According to PET-OMat-S (machine-learned potential), alpha-tungsten carbide ((0001) in-plane biaxial strain of +1%) has an E(ε) − E(0) of 5.313 meV atom⁻¹ and an avg. in-plane stress (+ = tension) of 7.902 GPa. According to DFT-r2SCAN, stannite-type Cu2HgSnSe4 ([001]–[110] shear strain: +2.25%) has an E(ε) − E(0) of 1.142 meV atom⁻¹ and a σ_shear of 0.666 GPa. According to DFT-PBE, rutile SnO2 in P42/mnm (-1.5% biaxial strain in the (001) plane) has an E(ε) − E(0) of 5.009 meV atom⁻¹ and an avg. in-plane stress (+ = tension) of -4.166 GPa. At the PET-MAD-S 1.6+D3(BJ) (machine-learned potential) level, TaNbO5 in No. 25 ([010]–[100] shear strain: +3.6%) shows an E(ε) − E(0) of 1.019 meV atom⁻¹ and a σ_shear of 0.681 GPa. According to PET-OMat-S (machine-learned potential), SrHfCO in No. 160 ((0001) in-plane biaxial strain of -2.4%) has an E(ε) − E(0) of 16.78 meV atom⁻¹ and an avg. in-plane stress (+ = tension) of -7.694 GPa. According to PET-OMat-S+D3(BJ) (machine-learned potential), PbCd3Se4 in No. 8 ((100) in-plane biaxial strain of +1.2%) has an E(ε) − E(0) of 1.530 meV atom⁻¹ and an avg. in-plane stress (+ = tension) of 0.701 GPa. According to PBE+D4, Ga2NAs in No. 115 ([001]–[110] shear strain: +1.5%) has an E(ε) − E(0) of 0.471 meV atom⁻¹ and a σ_shear of 0.850 GPa. According to DFT-PBE, BaPbTi2O6 in No. 107 ((110) in-plane biaxial strain of +1%) has an E(ε) − E(0) of 0.659 meV atom⁻¹ and an avg. in-plane stress (+ = tension) of 0.968 GPa. At the PET-OMat-S (machine-learned potential) level, CdZn3S3Se in No. 156 ((0001) in-plane biaxial strain of +3%) shows an E(ε) − E(0) of 14.08 meV atom⁻¹ and an avg. in-plane stress (+ = tension) of 3.189 GPa. At the PET-OMat-S (machine-learned potential) level, In3GaAl2N6 in No. 8 (uniaxial strain ∥ [100]: -1%) shows an E(ε) − E(0) of 0.866 meV atom⁻¹ and a σ_uniaxial (tensile > 0) of -2.053 GPa. According to DFT-r2SCAN, InGaAl2O6 in No. 146 (uniaxial strain ∥ [0001]: +1%) has an E(ε) − E(0) of 0.942 meV atom⁻¹ and a σ_uniaxial (tensile > 0) of 3.093 GPa. According to rigid-ion Morse (force field), SnGeSi2O8 in No. 6 ((100) in-plane biaxial strain of -1.5%) has an E(ε) − E(0) of 6.349 meV atom⁻¹ and an avg. in-plane stress (+ = tension) of -7.278 GPa.